Simulation summary

With LAK on r²SCAN geometries, we obtain for a Zn atom (bonded to 5 O; 3.77 Å from the defect) at an O vacancy with one H 3.7 Å away (charge +1; as H on metal; the missing O was bonded to 3 In and 1 Zn; the metals nearest to the vacant site are Zn at 1.6 Å, In at 2.1 Å, In at 2.6 Å, Zn at 3.0 Å and In at 3.0 Å) in amorphous In-Ga-Zn oxide (In:Ga:Zn = 5:1:3) (remark: such values missed their lab check; a learned potential made the glass) a ⁶⁷Zn NMR quadrupolar coupling parameter C_Q of 17.4 MHz.
Calculations on a Zn atom (bonded to 5 O; to 4 O without the defect; 2.64 Å from the defect) at interstitial H (charge -1; as a hydroxyl; nearest metals Zn at 2.4 Å, In at 2.5 Å, Zn at 2.6 Å, In at 2.8 Å and In at 3.1 Å) in amorphous ternary oxide containing indium and zinc in a mole ratio of 2 to 1 with LAK on r²SCAN geometries (remark: such values missed their lab check; a learned potential made the glass; metals trap two of the electrons, and in HSE06 such forms are almost never as stable as charge +1; includes a lasting rearrangement of the glass) yield a ⁶⁷Zn NMR quadrupolar coupling parameter C_Q of 22.7 MHz.
Calculations on a Zn atom (bonded to 4 O; 2.89 Å from the defect) at an O vacancy holding two H (charge +2; as one H on metal and a hydroxyl; the missing O was bonded to 2 Ga and 1 Zn; nearest metals Ga at 1.9 Å, Ga at 1.9 Å, Ga at 2.9 Å, Zn at 3.0 Å and Zn at 3.3 Å) in amorphous ternary oxide containing gallium and zinc in a mole ratio of 1 to 2 with LAK on r²SCAN geometries (remark: such values missed their lab check; a learned potential made the glass) yield a ⁶⁷Zn NMR quadrupolar coupling parameter C_Q of 23.9 MHz.
Calculations on a Zn atom (bonded to 4 O; 2.50 Å from the defect) at interstitial H (charge +1; as a hydroxyl; nearest metals Zn at 2.3 Å, Zn at 2.5 Å, In at 2.7 Å, In at 2.7 Å and In at 2.7 Å) in amorphous In-Zn oxide (In:Zn = 1:2) with r2SCAN (remark: such values missed their lab check; a learned potential made the glass) yield a ⁶⁷Zn NMR quadrupolar coupling parameter C_Q of -10.7 MHz and an asymmetry parameter of the nuclear quadrupole interaction of 0.65.
With r²SCAN with semicore states, we obtain for a Zn atom (bonded to 4 O at 1.93 to 2.07 Å) in amorphous ternary oxide containing gallium and zinc in a mole ratio of 1 to 1 (defect-free, quenched sample 8) (remark: such values missed their lab check; a learned potential made the glass) a ⁶⁷Zn NMR quadrupolar coupling parameter C_Q of 15.4 MHz.
Calculations on a Zn atom (bonded to 5 O; 3.56 Å from the defect) at interstitial H (charge -1; as H on metal; nearest metals Zn at 1.7 Å, Zn at 1.7 Å, Zn at 2.2 Å, Zn at 2.8 Å and Zn at 3.4 Å) in amorphous ternary oxide containing gallium and zinc in a mole ratio of 1 to 5 with r2SCAN (remark: such values missed their lab check; a learned potential made the glass; usually not the lowest form at this charge) yield a ⁶⁷Zn NMR quadrupolar coupling parameter C_Q of -26.2 MHz and an asymmetry parameter of the nuclear quadrupole interaction of 0.84.
With LAK on r²SCAN geometries, we obtain for a Zn atom (neighbours O at 1.97, 1.98 and 2.12 Å; H at 1.63 Å; nearest metal Zn at 2.93 Å; 1.63 Å from the defect) at interstitial H (charge -1; as H on metal; nearest metals Zn at 1.6 Å, Zn at 1.7 Å, Zn at 2.8 Å, Zn at 3.1 Å and Zn at 3.2 Å) in amorphous ternary oxide containing indium and zinc in a mole ratio of 1 to 3 (remark: such values missed their lab check; a learned potential made the glass; usually not the lowest form at this charge; includes a lasting rearrangement of the glass) a ⁶⁷Zn NMR quadrupolar coupling parameter C_Q of 12.3 MHz and an asymmetry parameter of the nuclear quadrupole interaction of 0.31.
Calculations on a Zn atom (bonded to 4 O; 2.58 Å from the defect) at interstitial H (charge -1; as a hydroxyl; nearest metals In at 2.6 Å, Zn at 2.6 Å, In at 2.6 Å, In at 2.9 Å and Zn at 2.9 Å) in amorphous ternary oxide containing indium and zinc in a mole ratio of 1 to 1 with HSE06 on r²SCAN geometries (remark: such values missed their lab check; a learned potential made the glass; metals trap two of the electrons, and in HSE06 such forms are almost never as stable as charge +1; includes a lasting rearrangement of the glass) yield a ⁶⁷Zn NMR quadrupolar coupling parameter C_Q of -24.7 MHz.
Calculations on a Zn atom (bonded to 4 O; 3.24 Å from the defect) at an O vacancy (charge 0; the missing O was bonded to 3 In and 1 Zn; nearest metals In at 2.0 Å, Zn at 2.4 Å, In at 2.5 Å, In at 2.5 Å and In at 3.0 Å) in amorphous In-Ga-Zn oxide (In:Ga:Zn = 1:3:6) with LAK on r²SCAN geometries (remark: such values missed their lab check; a learned potential made the glass; it may ionize in a larger cell) yield a ⁶⁷Zn NMR quadrupolar coupling parameter C_Q of 20.8 MHz.
Calculations on a Zn atom (bonded to 5 O; to 6 O without the defect; 2.73 Å from the defect) at interstitial H (charge +1; as a hydroxyl; nearest metals Ga at 2.4 Å, Ga at 2.4 Å, Zn at 2.6 Å, Zn at 2.7 Å and In at 2.8 Å) in amorphous multicomponent oxide with In, Ga and Zn cations in a mole ratio of 1:2:1 with LAK on r²SCAN geometries (remark: such values missed their lab check; a learned potential made the glass) yield a ⁶⁷Zn NMR quadrupolar coupling parameter C_Q of -19.8 MHz.
Calculations on a Zn atom (bonded to 4 O; 3.05 Å from the defect) at interstitial H (charge +1; as a hydroxyl; nearest metals Ga at 2.4 Å, Zn at 2.6 Å, Ga at 2.6 Å, Zn at 3.1 Å and Ga at 3.1 Å) in amorphous Ga-Zn oxide (Ga:Zn = 5:1) with r2SCAN (remark: such values missed their lab check; a learned potential made the glass; includes a lasting rearrangement of the glass) yield a ⁶⁷Zn NMR quadrupolar coupling parameter C_Q of -14.8 MHz and an asymmetry parameter of the nuclear quadrupole interaction of 0.62.
Calculations on a Zn atom (neighbours O at 1.92, 2.00 and 2.01 Å; H at 1.56 Å; nearest metal In at 2.89 Å; 1.56 Å from the defect) at interstitial H (charge -1; as H on metal; nearest metals Zn at 1.6 Å, In at 2.0 Å, Zn at 2.4 Å, Zn at 2.6 Å and Zn at 3.2 Å) in amorphous multicomponent oxide with In, Ga and Zn cations in a mole ratio of 5:1:6 with LAK on r²SCAN geometries (remark: such values missed their lab check; a learned potential made the glass; usually not the lowest form at this charge; includes a lasting rearrangement of the glass) yield a ⁶⁷Zn NMR quadrupolar coupling parameter C_Q of -23.6 MHz and an asymmetry parameter of the nuclear quadrupole interaction of 0.50.
With LAK on r²SCAN geometries, we obtain for a Zn atom (bonded to 4 O; to 5 O without the defect; 2.07 Å from the defect) at an O vacancy with one H 3.4 Å away (charge -1; as H on metal; the missing O was bonded to 1 Ga and 2 Zn; the metals nearest to the vacant site are Zn at 1.6 Å, Zn at 1.7 Å, Zn at 2.1 Å, Zn at 2.2 Å and Zn at 3.3 Å) in amorphous multicomponent oxide with In, Ga and Zn cations in a mole ratio of 1:1:4 (remark: such values missed their lab check; a learned potential made the glass; it may ionize in a larger cell; metals trap two of the electrons, and in HSE06 such forms are almost never as stable as charge +1; includes a lasting rearrangement of the glass) a ⁶⁷Zn NMR quadrupolar coupling parameter C_Q of 33.6 MHz.
With HSE06 on r²SCAN geometries, we obtain for a Zn atom (neighbours O at 1.93, 1.94, 1.98 and 2.43 Å; nearest metal Zn at 2.92 Å; 3.85 Å from the defect) at an O vacancy (charge +2; the missing O was bonded to 3 In and 1 Zn; nearest metals Zn at 2.1 Å, In at 2.2 Å, In at 2.4 Å, In at 2.6 Å and In at 3.5 Å) in amorphous In-Ga-Zn oxide (In:Ga:Zn = 2:1:3) (remark: such values missed their lab check; a learned potential made the glass; includes a lasting rearrangement of the glass) a ⁶⁷Zn NMR quadrupolar coupling parameter C_Q of 40.6 MHz and an asymmetry parameter of the nuclear quadrupole interaction of 0.17.
Calculations on a Zn atom (neighbours O at 1.89, 2.04, 2.07, 2.11 and 2.37 Å; nearest metal Zn at 2.93 Å; 2.5 Å from the defect) at interstitial H (charge +1; as a hydroxyl; nearest metals In at 2.5 Å, Zn at 2.5 Å, Zn at 2.5 Å, Ga at 2.8 Å and Zn at 3.1 Å) in amorphous InGaZnO4 with HSE06 on r²SCAN geometries (remark: such values missed their lab check; a learned potential made the glass) yield a ⁶⁷Zn NMR quadrupolar coupling parameter C_Q of -18.2 MHz and an asymmetry parameter of the nuclear quadrupole interaction of 0.15.
With HSE06 on r²SCAN geometries, we obtain for a Zn atom (bonded to 4 O; 3.41 Å from the defect) at interstitial H (charge +1; as a hydroxyl; nearest metals Zn at 2.4 Å, Zn at 2.5 Å, Ga at 2.6 Å, Zn at 2.7 Å and Ga at 3.0 Å) in amorphous ternary oxide containing gallium and zinc in a mole ratio of 2 to 1 (remark: such values missed their lab check; a learned potential made the glass; includes a lasting rearrangement of the glass) a ⁶⁷Zn NMR quadrupolar coupling parameter C_Q of -28.4 MHz.
Calculations on a Zn atom (bonded to 4 O; 2.54 Å from the defect) at interstitial H (charge -1; as a hydroxyl; nearest metals Zn at 2.5 Å, Ga at 2.7 Å, In at 2.7 Å, Zn at 2.7 Å and In at 2.9 Å) in amorphous multicomponent oxide with In, Ga and Zn cations in a mole ratio of 3:1:1 with LAK on r²SCAN geometries (remark: such values missed their lab check; a learned potential made the glass; it may ionize in a larger cell; metals trap two of the electrons, and in HSE06 such forms are almost never as stable as charge +1) yield a ⁶⁷Zn NMR quadrupolar coupling parameter C_Q of -9.3 MHz.
Calculations on a Zn atom (bonded to 4 O; to 5 O without the defect; 1.95 Å from the defect) at an O vacancy (charge 0; the missing O was bonded to 2 Ga and 1 Zn; nearest metals Ga at 1.5 Å, Ga at 1.5 Å, Zn at 2.0 Å, Ga at 2.9 Å and Zn at 3.5 Å) in amorphous multicomponent oxide with In, Ga and Zn cations in a mole ratio of 1:3:2 with r2SCAN (remark: such values missed their lab check; a learned potential made the glass) yield a ⁶⁷Zn NMR quadrupolar coupling parameter C_Q of 35.8 MHz and an asymmetry parameter of the nuclear quadrupole interaction of 0.44.
Calculations on a Zn atom (bonded to 4 O; 2.81 Å from the defect) at an O vacancy holding one H (charge +1; as H on metal; the missing O was bonded to 2 In and 2 Zn; nearest metals Zn at 2.0 Å, In at 2.2 Å, Zn at 2.3 Å, In at 2.4 Å and In at 2.8 Å) in amorphous ternary oxide containing indium and zinc in a mole ratio of 1 to 5 with r2SCAN (remark: such values missed their lab check; a learned potential made the glass) yield a ⁶⁷Zn NMR quadrupolar coupling parameter C_Q of -19.1 MHz and an asymmetry parameter of the nuclear quadrupole interaction of 0.31.
With LAK on r²SCAN geometries, we obtain for a Zn atom (bonded to 4 O; to 3 O without the defect; 3.40 Å from the defect) at an O vacancy with one H 2.4 Å away (charge -1; as H on metal; the missing O was bonded to 1 In, 1 Ga and 2 Zn; the metals nearest to the vacant site are Zn at 1.5 Å, Zn at 1.6 Å, In at 2.0 Å, Ga at 3.0 Å and Ga at 3.6 Å) in amorphous multicomponent oxide with In, Ga and Zn cations in a mole ratio of 1:1:2 (remark: such values missed their lab check; a learned potential made the glass; it may ionize in a larger cell; metals trap two of the electrons, and in HSE06 such forms are almost never as stable as charge +1; includes a lasting rearrangement of the glass) a ⁶⁷Zn NMR quadrupolar coupling parameter C_Q of -24.0 MHz.
With HSE06 on r²SCAN geometries, we obtain for a Zn atom (bonded to 4 O; 3.08 Å from the defect) at interstitial H (charge +1; as a hydroxyl; nearest metals Ga at 2.3 Å, In at 2.5 Å, In at 2.5 Å, Ga at 2.6 Å and Ga at 2.8 Å) in amorphous multicomponent oxide with In, Ga and Zn cations in a mole ratio of 1:4:1 (remark: such values missed their lab check; a learned potential made the glass) a ⁶⁷Zn NMR quadrupolar coupling parameter C_Q of 17.7 MHz.
Calculations on a Zn atom (bonded to 4 O at 1.85 to 2.07 Å) in amorphous In-Zn oxide (In:Zn = 5:1) (defect-free, quenched sample 4) with r²SCAN with semicore states (remark: such values missed their lab check; a learned potential made the glass) yield a ⁶⁷Zn NMR quadrupolar coupling parameter C_Q of -26.2 MHz.